1. hexagonal HSb$_3$Sr$_5$ (space group P6$_3$/mcm): DFT (PBE) net magnetization 0.00 μB/atom
2. rhombohedral LaGaO3 (space group R-3c): DFT (PBE) heat of formation -2.64 eV atom⁻¹
3. cubic As$_4$Mn$_4$Ni$_5$ (space group P-43m): DFT (r2SCAN) ρ 7.41 g/cm³, E$_{hull}$ (compound itself excluded from the hull) 60 meV/atom, cohesive energy 4.00 eV atom⁻¹, total density of states (TDOS) at E$_F$ 0.52 per eV per atom
4. tetragonal Ge$_2$Ta$_2$Ti (space group P4/mbm), no spin: DFT (r2SCAN) calculated band-gap energy 0.00 eV
5. FeIn2AlO6 (space group P-6m2): r2SCAN+U maximum magnetic moment on an individual atom 3.81 μ_B, magnetization 0.00 T, FM stabilisation energy against the most favourable competing order -206 meV per magnetic atom
6. rhombohedral BiCdSn (space group R-3m): DFT (r2SCAN) ρ 6.72 g/cm³, E$_{hull}$ (compound itself excluded from the hull) 61 meV/atom, cohesive energy 2.14 eV atom⁻¹, total density of states (TDOS) at E$_F$ 0.14 per eV per atom
7. orthorhombic FeO$_8$TaV$_2$ (space group Cmmm): r2SCAN+U ρ 6.16 g/cm³, E$_{hull}$ (compound itself excluded from the hull) 21 meV/atom
8. orthorhombic NiPbYb$_2$ (space group Amm2): DFT (PBE) ρ 9.90 g/cm³, E$_{hull}$ (compound itself excluded from the hull) 167 meV/atom, cohesive energy 3.03 eV atom⁻¹, total density of states (TDOS) at E$_F$ 1.22 per eV per atom
9. monoclinic F$_4$Fe$_2$SrTe (space group C2): r2SCAN+U net magnetization 0.00 μB/atom
10. tetragonal Br$_2$Ca$_2$Cu$_3$O$_4$ (space group I4/mmm): r2SCAN+rVV10 heat of formation -1.65 eV atom⁻¹
11. monoclinic Hg$_9$Te (space group P2$_1$): DFT (r2SCAN) net magnetization 0.00 μB/atom
12. orthorhombic B$_3$CCr (space group Pmn2$_1$): DFT (r2SCAN) net magnetization 0.00 μB/atom